Simulation summary

DFT (r2SCAN) run on cubic AlAs, Pb_Al defect, 1 of 27 replaced (remark: doubtful) finished: substitutional energy = 2.32 eV
DFT (r2SCAN) run on Hf2Ti2Cr3N7 [R3m], C substituting for N (site 6 of 7), 4.76% C (remark: doubtful) finished: DOS within ~0.4 eV of EF = 0.269 states/eV per atom, spin polarisation near the Fermi level = -28.48 %, total spin moment per cell = 19.8 μB, max. atomic spin moment ms = 2.358 μB
hybrid DFT (HSE06) run on Cd6 S1 Se1 Te8 Zn4 [No. 1] finished: calculated E_gap = 1.74 eV
optB88-vdW run on B1 Co1 La1 Rh2 [No. 10] finished: DOS within ~0.4 eV of EF = 0.621 states/eV per atom, spin polarisation near the Fermi level = -46.98 %, max. atomic spin moment ms = 0.665 μB
DFT (r2SCAN) run on Ni1 Si1 Zr1 [No. 44], Hf_Zr defect (site 1 of 2), 1 of 8 replaced finished: substitutional energy = 0.15 eV
hybrid DFT (HSE06) run on Pd2 S3 Se1 [No. 7] finished: calculated largest Eg near the Fermi energy = 0.861 eV, calculated energy gap between occupied and unoccupied states = 0.861 eV
r²SCAN+rVV10 run on Cu4 Pt1 Ta1 [No. 216] finished: DOS within ~0.4 eV of EF = 0.421 states/eV per atom
DFT (r2SCAN) run on Co7 Ni4 Ru1 [No. 156], Pd_Ni defect (site 4 of 4), Pd doping level: 25% finished: DOS within ~0.4 eV of EF = 0.895 states/eV per atom, spin polarisation near the Fermi level = -53.31 %, total spin moment per cell = 15.08 μB, max. atomic spin moment ms = 1.949 μB